Ga3AlPAs3 (Pmm2), +1% biaxial strain in the (001) plane by r²SCAN+D4 (remark: without LO-TO splitting) -> highest optical phonon frequency at Γ 419 1/cm